Simulation summary

Crystal, Space group, Case, Functional, Remark, Result
C on O's site near the interface of amorphous SiO2 on β-Ga2O3(-201), -, depth 3.2 Å in β-Ga₂O₃ (from interface 1), TASK, one site in one model; a metastable level in HSE06; includes a wider rearrangement of the stack; an unsure charge correction; its depth differs with its charge; the same calculation in HSE06 missed its lab check, (+6/+5) CTL referenced to the VBM of β-Ga₂O₃ 2.81 eV
TaN, "P6̄m2, hexagonal", "cleavage fracture on (101̄1) planes, WC-type lattice, fracture surfaces ending in Ta and N respectively, their top layers 1.59 Å apart in the bulk", r2SCAN meta-GGA, r2SCAN probably overstates the clean faces' magnetism, normal traction Tn at rigid opening δ = 0.15 Å 35.3 GPa; normal traction Tn at rigid opening δ = 0.3 Å 53.6 GPa; normal traction Tn at rigid opening δ = 0.45 Å 60.9 GPa; normal traction Tn at rigid opening δ = 0.54 Å 61.9 GPa; normal traction Tn at rigid opening δ = 0.6 Å 61.6 GPa; normal traction Tn at rigid opening δ = 0.8 Å 55.3 GPa
vacuum-separated Hf₀.₅Zr₀.₅O₂ (1̄11) slab containing 5 cation layers and constructed from the monoclinic structure (space group P21/c), -, "hafnium and zirconium occupying alternate planes, 5 H₂O added to each face of the 44 Å² cell", r²SCAN+rVV10, not checked against measurements; some molecules are loosely bound and turn easily; sensitive to the arrangement of H; the k-mesh can miss a band edge, EEA on the low-vacuum-level side of the slab 1.32 eV
alpha-cristobalite SiO₂ (101) surface carrying 4.9 × 10¹⁴ single silanols/cm², -, "band of the umbrella of CH3 bonded to Si (3 modes per cell) at the reacting site before the step O-SiMe3* + ZnEt2 → O-ZnEt* + SiMe3Et (earlier: SiMe3(NMe2) binds at O-H and loses NMe2 as HNMe2), cell area 1.6 nm²", DFT (PBEsol), "not checked against measurements; rough, from few k-points", IR intensity per cell summed over both in-plane directions 99 km/mol
the reaction Rh(MeCp)(chd)* → Rh(cyclo[C(CH2)CHCHCHCH])(chd)* + H* on Rh(111) precovered with 1.3 (MeCp) per nm², -, "1.57 nm² cell, chd: 1,3-cyclohexadiene", r²SCAN+rVV10//rev-vdW-DF2, the same calculation in rev-vdW-DF2 missed its lab check on clean surfaces' barriers; any barrier to entering the layer is left out; the slab's lower magnetic state isn't used, transition-state energy referenced to the vapor-phase reactant -0.97 eV
Si vacancy near the interface of SiO₂ on the polar faces of 4H-SiC (model 3), -, "distance 3.2 Å into the 4H-SiC layer from interface 1, 4H-SiC Si-face (0001) / SiO₂, site with 4 bonds to C", HSE06 hybrid DFT, one site in one model; this method missed its lab check, -2/-3 trap level above the valence band edge of amorphous SiO₂ 5.28 eV; E_CBM(a-SiO₂) − ε(-2/-3) 2.19 eV
bare monoclinic HfO2(001), -, "surface Hf atom (bonded to 6 O, and to F of the adsorbate; 1.0 Å below the adsorbate-free surface's top heavy atom) beside reacted ClF3 (split into ClF (on O) and 2 × F (on Hf)), coverage 0.95 per nm²", PBEsol ΔSCF on r²SCAN+rVV10 geometries, "its lab check passed, but had no case like this; the surface is metastable, as it has a lower form; other products may be lower; less sure for a transition metal in a compound", Hf 4f7/2 core-level shift with respect to the substrate line -0.01 eV
reaction H2* → 2 H* on Si-terminated PtSi(011) (axes b < a < c) precovered with 12.7 Pt per nm², -, surface cell area 1.58 nm², harmonic transition-state theory on optB88-vdW//rev-vdW-DF2, the same calculation in rev-vdW-DF2 missed its lab check on clean surfaces' barriers; the surface itself rearranges; the layer rearranges into a lower form than its reference; it may split as it lands; the layer has a lower arrangement that the search missed; counts from the reactant's rearranged layer; the layer is metastable, decadic logarithm of the forward rate coefficient in s⁻¹ at 200 °C 12.8; decadic logarithm of the forward rate coefficient in s⁻¹ at 300 °C 12.9; decadic logarithm of the forward rate coefficient in s⁻¹ at 400 °C 12.9
the gas-phase dissociative electron attachment e⁻ + GeCl3(OSiH3) → GeCl2(OSiH3)⁻ + Cl, -, -, CCSD(T)//ωB97X-D3(BJ), not checked against measurements, thermochemical threshold at 0 K 0.20 eV
reaction Cu(dmap)2* → Cu(CH3N(CH3)CH2CH(CH2)O)(dmap)* + H* on Al-terminated θ-CuAl2(001) precovered with 16.4 H per nm², -, "1.83 nm² cell, dmap: 1-dimethylamino-2-propoxide", optB88-vdW//rev-vdW-DF2, "the same calculation in rev-vdW-DF2 missed its lab check on clean surfaces' barriers; the surface itself rearranges; a bond is so stretched that an adsorbate may be little more than its pieces; the layer rearranges into a higher form than its reference, and a lower one may exist; an adsorbed state may be short-lived; it may split as it lands; the barrier may be far too high, as the path may not begin at the reactant's lowest pose; may include a further rebuilding of the surface", Ea from the adsorbed reactant 3.46 eV
the reaction HCOOH* → CHOH* + O* on Mo(321) precovered with 2.7 CH2CHCH2 per nm², -, 1.11 nm² cell, harmonic transition-state theory on optB88-vdW//rev-vdW-DF2, the same calculation in rev-vdW-DF2 missed its lab check on clean surfaces' barriers, decadic logarithm of the forward rate coefficient in s⁻¹ at 200 °C 11.3; decadic logarithm of the forward rate coefficient in s⁻¹ at 300 °C 11.6; decadic logarithm of the forward rate coefficient in s⁻¹ at 400 °C 11.8; log10 of the backward rate constant in site⁻¹ s⁻¹ at 300 °C and unit coverages 2.5
amorphous In-Zn mixed oxide with a molar In-to-Zn ratio of 5:1, -, "O atom (bonded to 4 In; 2.96 Å from the defect) at an O vacancy holding one H (charge -1; as H on metal; the missing O was bonded to 3 In; nearest metals In at 1.8 Å, In at 2.1 Å, In at 2.4 Å, In at 3.4 Å and In at 3.6 Å)", r2SCAN meta-GGA, "not checked against measurements; a learned potential made the glass; it may ionize in a larger cell; metals trap two of the electrons, and in HSE06 such forms are almost never as stable as charge +1; without the cell's charged background, about 0.2 eV higher per unit of positive charge; with the core hole its sign may differ", "initial-state chemical shift of the O 1s binding energy from its mean in the defect-free film 0.09 eV; O 1s binding energy shift without final-state effects, relative to the same atom in the absence of the defect 0.00 eV"
gas-phase formation of RhBr(CO)₂ and HCl from RhCl(CO)₂ and HBr by protonolysis, -, -, ωB97M-V//ωB97X-D3(BJ), this method missed its lab check on transition metals' reaction enthalpies, reaction enthalpy ΔHr (298 K) -17.8 kJ mol⁻¹; reaction free energy ΔG at 100 °C and 1 bar -16.9 kJ mol⁻¹; reaction free energy ΔG at 200 °C and 1 bar -16.6 kJ mol⁻¹; reaction free energy ΔG at 300 °C and 1 bar -16.2 kJ mol⁻¹; reaction free energy ΔG at 400 °C and 1 bar -15.8 kJ mol⁻¹
"amorphous multicomponent oxide with In, Ga and Zn cations in a mole ratio of 3:2:1", -, "In atom (bonded to 5 O at 2.04 to 2.21 Å), defect-free, melt-quenched sample 7", r²SCAN with semicore states, "such values missed their lab check, which had only other elements; a learned potential made the glass", quadrupole coupling constant C_Q of ¹¹⁵In 138 MHz
Ni3Si, Pm-3m, "Ge migration by the vacancy mechanism, starting from Ge on Ni's site and a vacancy of Ni, whose lowest pair has Ge moved to Si's site", r2SCAN meta-GGA, -, q_Bader(Ge) at the transition state 0.16 e; Ge magnetic moment at the saddle point 0 μ_B; relaxation volume at the saddle point 2.8 Å³; closest Ge-Ni contact in the saddle-point configuration 2.37 Å; closest Ge-Si contact in the saddle-point configuration 2.64 Å
adsorbate-free Ta (110) facet, -, "surface Ta atom (bonded to 10 Ta, and to 2 Cl of the adsorbate; 0.1 Å above the adsorbate-free surface's top heavy atom; one of 2 alike) beside reacted TaCl5 (split into Cl3Ta (on Ta) and 2 × Cl (on Ta)), θ = 0.81 nm⁻²", r²SCAN+rVV10, other products may be lower, min. Ta-Ta bond distance 2.81 Å; maximum Ta–Ta bond length 3.37 Å; Ta(surface)-Cl(adsorbate) bond distance 2.82 Å
MgZnSe2, P-4m2, "Ge on Mg's site, an ordered alloy", DD-RSH-CAM, a charge may not be stable, no-phonon line energy for hole trapping by the defect in charge state +1 1.93 eV; reorganization energy for hole capture by the q = +1 defect 0.74 eV; average phonon energy ⟨ħω⟩ for hole trapping at a defect of charge +1 23 meV; lower bound on the Huang–Rhys factor S for hole capture in charge state +1 32.5; classical energy barrier for hole capture by multiphonon emission at charge +1 0.47 eV; vertical emission energy for radiative hole capture by the +1 state 1.19 eV
zinc blende GaP, -, "N-Si pair (N_P–Si_Ga), charge 0, spin 1/2, about Cs symmetry, nucleus: Ga with 4 P at 2.36 to 2.38 Å, 7.37 Å from the atom with the most spin, mean of 2 alike", HSE06 hybrid DFT, probably depends on the cell's size, net spin within the atom's Voronoi cell 0.016 electrons; local s-channel spin population (PAW-sphere projection) 0.007 electrons; p contribution to the site's PAW-sphere spin magnetisation 0.005 electrons; integrated d spin density inside the atomic PAW sphere 0.001 electrons
Pt, "Fm3̄m, cubic", "[112̄]-oriented open step edge on the (111) face, vicinal model: unreconstructed (243), single-height steps, terrace width = 8.3 Å", r²SCAN+rVV10 on rescaled PBEsol geometries, this method missed its lab check, formation energy per step-edge period 757 meV; step energy per unit length 157.0 meV/Å
"initially bare W(110), then modified (added F: 4.7 per nm²)", -, "recoil ejection of F from the surface, kick along the outward normal to the F atom, which has 3 F-W bonds to the surface and lies 0.12 Å below the highest atom, 0.85 nm² cell at 0 K, one trajectory after a recoil of 5.452 eV", r²SCAN molecular dynamics, -, local magnetic moment in the atomic spheres of the F at 7.45 fs 0.00 μ_B; local magnetic moment in the atomic spheres of the F at 16 fs 0.00 μ_B; local magnetic moment in the atomic spheres of the F at 24.5 fs 0.00 μ_B; local magnetic moment in the atomic spheres of the F at 36.88 fs 0.33 μ_B; local magnetic moment in the atomic spheres of the F at 51.63 fs 0.44 μ_B; local magnetic moment in the atomic spheres of the F at 64.92 fs 0.48 μ_B
diffusion of hydrogen atoms along the Σ9 coincidence-site-lattice symmetric tilt boundary (221)[11̄0] in fcc copper, -, -, DFT (PBEsol), the same calculation in r2SCAN missed its lab check, "activation energy Q for diffusion parallel to [11̄0], incl. any defect formation 0.12 eV; activation energy Q for diffusion parallel to [114̄], incl. any defect formation 0.48 eV; activation energy in the easiest direction minus the bulk value -0.28 eV; difference between grain-boundary and bulk activation energies plus segregation energy (lowest-barrier direction) -0.46 eV"
"amorphous multicomponent oxide with In, Ga and Zn cations in a mole ratio of 2:1:3", -, "Zn atom (bonded to 4 O; 3.35 Å from the defect) at an O vacancy holding two H (charge +2; as one H on metal and a hydroxyl; the missing O was bonded to 4 In; nearest metals In at 2.2 Å, In at 2.2 Å, In at 2.5 Å, Zn at 3.0 Å and In at 3.1 Å)", LAK on r²SCAN geometries, such values missed their lab check; a learned potential made the glass; includes a lasting rearrangement of the glass, ⁶⁷Zn quadrupolar coupling constant C_Q 20.8 MHz
reaction Hf(N(CH3)2)(Cp)* → Hf(N(CH3)2)* + (Cp)* on Si-terminated HfSi(210) (axes b < c < a), -, -, harmonic transition-state theory on rev-vdW-DF2, this method missed its lab check on barriers; the saddle has no imaginary mode on a rigid slab; a much lower path may exist, decadic logarithm of the forward rate coefficient in s⁻¹ at 200 °C -9.6; decadic logarithm of the forward rate coefficient in s⁻¹ at 300 °C -5.7; decadic logarithm of the forward rate coefficient in s⁻¹ at 400 °C -3.0; log10 of the backward rate constant in site⁻¹ s⁻¹ at 300 °C and unit coverages 6.8
ZrSiO₄, "I4₁/amd, tetragonal", "F substituting for O (F_O), charge 0, spin 1/2, about Cs symmetry, nucleus: Zr with 7 O at 2.06 to 2.28 Å and 1 F at 2.28 Å, 3.91 Å from the atom with the most spin", r²SCAN on HSE06 geometries, this charge is never the stable one, net spin within the atom's Voronoi cell 0.040 electrons